{"compound": "AlCl3 adsorbed on an aluminum-terminated γ-TiAl(110) slab", "method": "detailed balance with unit sticking on RPBE//rev-vdW-DF2", "remark": "the same calculation in rev-vdW-DF2 missed its lab check on binding energies", "log10(k_des/s⁻¹) at 200 °C": 4.2, "log10(k_des/s⁻¹) at 300 °C": 6.3, "log10(k_des/s⁻¹) at 400 °C": 7.7}
{"compound": "the gas-phase dissociative electron attachment e⁻ + GeHI2 → GeI2 + H⁻", "method": "B2GP-PLYP-D3(BJ)//ωB97X-D3(BJ)", "remark": "not checked against measurements", "thermochemical reaction threshold ΔE(0 K) [eV]": 0.91}
{"compound": "clean α-Al2O3(0001) surface", "system": "C atom (bonded to N and 3 C; C-N 1.50 Å, C-C 1.52 to 1.53 Å) of intact adsorbed W(NtBu)2(NMe2)2, coverage 0.73 × 10¹⁴ cm⁻²", "method": "PBEsol ΔSCF on r2SCAN+rVV10 geometries", "remark": "not checked against measurements", "core-level C 1s binding-energy shift (relative to C bonded to N and 3 C in gaseous W(NtBu)2(NMe2)2) [eV]": 0.26}
{"compound": "amorphous mixed oxide of indium, gallium and zinc in the atomic proportions 2:3:1", "system": "Ga atom (bonded to 5 O at 1.88 to 2.11 Å), sample 1, generated by quenching, no defect introduced", "method": "DFT-r2SCAN", "remark": "such values missed their lab check; a learned potential made the glass", "⁷¹Ga quadrupole coupling C_Q (eQV_zz/h) [MHz]": -9.3, "EFG asymmetry parameter η": 0.83}
{"compound": "amorphous In-Ga-Zn oxide (In:Ga:Zn = 1:3:6)", "system": "O atom (bonded to 1 Ga and 3 Zn; 3.15 Å from the defect) at an O vacancy (charge 0; the missing O was bonded to 1 Ga and 3 Zn; nearest metals Zn at 1.5 Å, Ga at 1.5 Å, Zn at 2.0 Å, Zn at 2.3 Å and Zn at 3.4 Å)", "method": "DFT-r2SCAN", "remark": "not checked against measurements; a learned potential made the glass; with the core hole its sign may differ", "initial-state chemical shift of the O 1s binding energy from its mean in the defect-free film [eV]": 0.32, "initial-state ΔBE(O 1s) vs. the same atom without the defect [eV]": 0.18}
{"compound": "monoclinic HfO2(001) between Ti3AlC(001) electrodes", "system": "added O atom (bonded to 2 Hf at 2.04 to 2.09 Å and 1 Ti at 2.41 Å; 2.1 Å into the monoclinic HfO2(001) from the electrode's outer plane) at interstitial O (2.1 Å into the monoclinic HfO2(001) from the electrode's outer plane) in a stack", "method": "LAK ΔSCF on r2SCAN geometries", "remark": "atoms' shifts narrowly missed their lab check; one small model of the interface; includes a wider rearrangement of the stack; the stack's own moments are left out; the shift's zero is unsure by a few tenths of an eV", "O 1s XPS chemical shift relative to the average binding energy 3–5.5 Å from the metal electrode in defect-free monoclinic HfO2(001) [eV]": -1.32}
{"compound": "gaseous RhS⁺", "system": "quintet, cation of: rhodium monosulfide", "method": "PBE0-D3(BJ)//ωB97X-D3(BJ)", "remark": "the singlet is spin-contaminated, so the true gap may differ much", "relative electronic energy of the singlet (quintet = 0) [eV]": 0.45}
{"compound": "N on O's site in amorphous In-Ga-Zn oxide (In:Ga:Zn = 4:2:3)", "method": "DFT-r2SCAN", "remark": "a learned potential made the glass; not checked against measurements, and a related check on crystals missed; the sites that gave a value needn't be typical", "standard deviation across sites of the reaction energy ΔE for V_O (q = +2) + ½N2 → filled vacancy (q = -1) at E_F = E_CBM [eV]": 0.73}
{"compound": "180° polarization domain wall on (31-40) in wurtzite-structure CuBr", "system": "an IDB* broken by a kink at every 3.5 cells, which steps forward by shifting these kinks along, with both directions across the polar axis strained by +3%", "method": "HSE06 on r2SCAN+rVV10 geometries", "remark": "not checked against measurements", "domain wall energy [mJ/m²]": 72.7, "barrier to domain-wall propagation by one step, whole wall moving together [mJ/m²]": 11.2}
{"compound": "bare Mo(110) surface", "system": "F atom (bonded to Hf, and to Mo of the surface; one of 3 alike) of intact adsorbed HfF4, coverage 0.89 × 10¹⁴ cm⁻²", "method": "r2SCAN ΔSCF on r2SCAN+rVV10 geometries", "remark": "not checked against measurements", "F 1s BE shift (after adding the work function of the surface without adsorbates, reference: F attached to Hf in HfF4 vapor) [eV]": -3.19, "initial-state part of BE(F 1s) + Φ(adsorbate-free surface) − BE(1s of Hf-bonded F in HfF4 gas) [eV]": -0.05, "final-state relaxation contribution to the F 1s chemical shift from fluorine bonded to hafnium in the free HfF4 molecule, vacuum-referenced by adding the adsorbate-free surface's work function [eV]": -3.14}
{"compound": "m-HfO2", "system": "vacancy-Y pair (Vac_O–Y_Hf), charge 0, spin 1/2, on the O site with 3 Hf at a mean 2.08 Å, about C1 symmetry, nucleus: O with 3 Hf at 2.10 to 2.26 Å and 1 Y at 2.29 Å, 4.5 Å from the atom with the most spin", "method": "PBEsol on HSE06 geometries", "isotropic ¹⁷O hyperfine constant A_iso [MHz]": -6.42, "uniaxial hyperfine constant b of the oxygen-17 nucleus (A∥ = a + 2b) [MHz]": -2.94, "quadrupolar coupling constant χ of oxygen-17 [MHz]": 1.58, "local spin population from Voronoi analysis [electrons]": 0.045}
{"compound": "amorphous InGaZnO4 of low density (5.24 g/cm³)", "system": "O atom (bonded to 1 In, 1 Ga and 1 Zn; 1.92 Å from the defect) at interstitial H (charge +1; as a hydroxyl; nearest metals Ga at 2.3 Å, Zn at 2.6 Å, Zn at 2.8 Å, Ga at 3.3 Å and In at 3.5 Å)", "method": "DFT-r2SCAN", "remark": "such values missed their lab check; a learned potential made the glass", "¹⁷O NMR quadrupolar coupling parameter C_Q [MHz]": 2.85, "EFG asymmetry parameter η": 0.29}
{"compound": "gas-phase reaction Ru(C2H5)Cp(CO) + Si(CH3)(OSiH3)3 → Ru(Si(OSiH3)3)(C2H5)(CH3)Cp(CO)", "system": "second reactant: a molecular model of a methyl; surface modeled: a low-k organosilicate", "method": "r2SCAN-D4//ωB97X-D3(BJ)", "remark": "not checked against measurements; another of the model's groups binds in the highest saddle, which may lie too low; part of the path wasn't followed, so the barrier may be higher", "enthalpy of activation at 298 K (singlet pathway, from separated reactants) [kJ/mol]": 63.9}
{"compound": "SiBr* + H* → HBr* + Si* on the silicon-terminated (10-12) surface of TaSi2", "method": "optB88-vdW//rev-vdW-DF2", "remark": "not checked against measurements", "reaction energy at infinite separation of the adsorbed species [eV]": 1.28}
{"compound": "amorphous Si3N4", "system": "one Ar atom, at one cell's bottleneck, in a ring of 6 Si and 6 N atoms, centred 1.08 Å from the nearest atom of the undisturbed glass, closest contact Ar to Si 2.13 Å", "method": "transition-state theory on r2SCAN+rVV10", "remark": "not checked against measurements; a learned potential made the glass; bonds of the glass change; uncertain by an order of magnitude or more; a real film may be far more permeable", "log10 of that cell's dilute-gas permeability in mol/(m s Pa) at 25 °C": -135.8, "log10 of that cell's dilute-gas permeability in mol/(m s Pa) at 200 °C": -91.0, "log10 of that cell's dilute-gas permeability in mol/(m s Pa) at 400 °C": -68.2, "log10 of that cell's dilute-gas permeability in mol/(m s Pa) at 900 °C": -45.3}
{"compound": "an isolated pair of neutral He and Sr atoms", "system": "lowest electronic state found, head-on collision, by centre-of-mass energy", "method": "scalar-relativistic ωB97M-V", "remark": "not checked against measurements", "distance of closest approach at 1000 eV [Å]": 0.2491, "distance of closest approach at 3000 eV [Å]": 0.1414}
{"compound": "Mg at the Σ3 (112)[1-10] symmetric tilt grain boundary in fcc Al", "system": "one solute atom per 0.78 nm²", "method": "DFT-PBEsol", "remark": "only its sign in r2SCAN was checked against measurements", "Rice-Wang ΔW_sep per solute, most favorable free-surface site on either side of the fracture (< 0 embrittling) [eV]": -0.17}
{"compound": "dissociative ionization of gaseous GaO2 into GaO + O⁺ + 2 e⁻ by electron impact", "method": "ωB97M-V//ωB97X-D3(BJ)", "remark": "not checked against measurements", "thermochemical reaction threshold ΔE(0 K) [eV]": 16.73}
{"compound": "gaseous CHF2CHF2", "system": "name: 1,1,2,2-tetrafluoroethane", "method": "ωB97M-V without VV10//ωB97X-D3(BJ)", "dipole moment [D]": 0.00, "static electronic polarizability (α_xx + α_yy + α_zz)/3 [Å3]": 4.63}
{"compound": "Ca-Zr co-doped wurtzite AlN with 8.33% Ca and 8.33% Zr on the cation sites", "system": "(0001) film, -2% epitaxial strain, one Al40Ca4Zr4N48 SQS supercell, single-domain state", "method": "r2SCAN+rVV10", "remark": "this method missed its lab check", "clamped-film piezoelectric coefficient d33,f along the film normal [pm/V]": 3.79}
{"compound": "the aqueous cleavage of the Ge-N bond of Ge(OH)3-NH2 (a cluster model of the oxidised surface of a nitride of Ge) by acid hydrolysis with H3O⁺", "system": "3 further explicit waters, etchant at 1 mol/L, associative path", "method": "r2SCAN-D4/SMD//B3LYP-D4", "remark": "this method missed its lab check", "Gibbs free energy of activation ΔG‡ at 25 °C for the greatest climb from the reactants or any previously reached minimum [kJ/mol]": 45.0, "log10 of the pseudo-first-order Eyring rate constant per bond in s⁻¹ at 25 °C and 1 mol/L etchant": 4.9}
{"compound": "interstitial hydrogen in amorphous indium gallium zinc oxide (In:Ga:Zn = 3:1:1)", "system": "charge state +1, H forms a hydroxyl on an O with two Ga neighbours (1.87, 1.88 Å), nearest other O 1.69 Å from H", "method": "DFT-r2SCAN", "remark": "a learned potential made the glass; this method's wavenumbers just missed their lab check", "O-H stretching vibration wavenumber without anharmonic correction [1/cm]": 3072, "R_O-H [Å]": 0.998, "Bader charge of H [e]": 0.65}
{"compound": "interstitial O in amorphous In-Zn oxide (In:Zn = 5:1)", "system": "at a site where it rests at charge 0 as a peroxide ion, with O bonded to In at 2.16 Å, In at 2.24 Å, and O bonded to In at 2.16 Å, In at 2.28 Å, Fermi level at the conduction band minimum, against ½O2", "method": "HISS", "remark": "a learned potential made the glass; not checked against measurements, and a related check on crystals missed; a single hole may be bound too weakly; one site in one model; includes a lasting rearrangement of the glass", "E_form, charge state -1 [eV]": 0.28}
{"compound": "gas-phase dissociative electron attachment e⁻ + SiMe3(NHSiMe3) → SiMe2(NHSiMe3) + CH3⁻", "method": "ωB97M-V//ωB97X-D3(BJ)", "remark": "not checked against measurements", "thermochemical reaction threshold ΔE(0 K) [eV]": 3.96}
{"compound": "ferroelectric Pca2_1 Hf0.5Zr0.5O2(001) film sandwiched between W(110) electrodes under short-circuit conditions", "system": "8 cation planes thick, ordered alloy, bcc W strained to fit the film, abrupt single-domain model, polarization counted from cubic fluorite, with Ta in place of all the outermost cations and 1/2 O added for each outermost cation at its top interface", "method": "PBEsol with a finer k-mesh on r2SCAN+rVV10 geometries", "remark": "not checked against measurements", "excess energy of the P↑ state over the P↓ state [J/m²]": -0.35}
{"compound": "wurtzite AlN with Ca on 25% of the cation sites and Ta on 12.5% of the cation sites", "system": "stress-free, one quasi-random Al30Ca12Ta6N48 cell, uniform polarization reversal through the layered hexagonal structure", "method": "DFT-PBEsol", "remark": "the same calculation in r2SCAN+rVV10 missed its lab check; real films switch at far lower fields", "ideal coercive field from the steepest point of the switching energy profile, forward [MV/cm]": 16.4, "ideal coercive field from the steepest point of the switching energy profile, backward [MV/cm]": 13.6}
{"compound": "the gas-phase addition MoOCl3 + HCl → Mo(OH)Cl4", "method": "transition-state theory with Eckart tunneling on ωB97M-V//ωB97X-D3(BJ)", "remark": "not checked against measurements; may be far slower at low pressure", "decadic logarithm of the fraction of reactive collisions in the infinite-pressure limit at 100 °C": -12.4, "decadic logarithm of the fraction of reactive collisions in the infinite-pressure limit at 200 °C": -10.8, "decadic logarithm of the fraction of reactive collisions in the infinite-pressure limit at 300 °C": -9.7, "decadic logarithm of the fraction of reactive collisions in the infinite-pressure limit at 400 °C": -9.0}
{"compound": "tetragonal NbSiAs", "space_group": "P4/nmm", "system": "r²SCAN geometry", "method": "LAK", "mean Fermi velocity v_F [×10⁵ m/s]": 4.74}
{"compound": "disordered RuO2 layer on Ru(0001), with 3.8 OH per nm² (a model of ruthenium's native oxide)", "system": "HfCl4 adsorbed on a full inhibitor layer of (dimethylamino)trimethylsilane (bound by SiMe3(NMe2) + H* → SiC3H9* + C2H7N; 2.5 per nm²), less one molecule per cell,, 1.57 nm² cell", "method": "rev-vdW-DF2//r2SCAN+rVV10", "remark": "not checked against measurements; its electronic state is in doubt; one patch of a glass that a learned potential made", "E_ads of the molecule (negative = bound) [eV]": -2.12}
{"compound": "alpha-NbPd3", "system": "monocrystalline with (111) top facet, current flow along [1-10], zero surface specularity", "method": "r2SCAN + a Boltzmann size-effect model", "remark": "not checked against measurements; its bulk resistivity comes from a calculation that missed its lab check", "resistivity of a 5 nm wide square wire at 295 K [micro-ohm cm]": 37.2, "resistivity of a 10 nm wide square wire at 295 K [micro-ohm cm]": 24.1, "resistivity of a 20 nm wide square wire at 295 K [micro-ohm cm]": 17.5}
{"compound": "GaAl7N8", "space_group": "Cm", "system": "Fe on Al's site, an ordered alloy, on the 2a site with 4 N neighbours at a mean 1.90 Å", "method": "DFT-HSE06", "r_min(Fe–N), charge state q = +1 [Å]": 1.89, "off-centre displacement of the Fe atom at charge +1 [Å]": 0.01, "r_min(Fe–N), charge state q = 0 [Å]": 1.95, "off-centre displacement of the Fe atom at charge 0 [Å]": 0.01, "r_min(Fe–N), charge state q = -1 [Å]": 2.03, "off-centre displacement of the Fe atom at charge -1 [Å]": 0.01}
{"compound": "wurtzite AlN doped with 41.7% Sc on the cation sites", "system": "(0001) epitaxial film, 0% biaxial strain, alloy modeled by one Al28Sc20N48 SQS", "method": "DFT (LDA)", "remark": "the same calculation in r2SCAN+rVV10 missed its lab check; functionals disagree widely", "kt2 (electromechanical coupling) [%]": 39.7}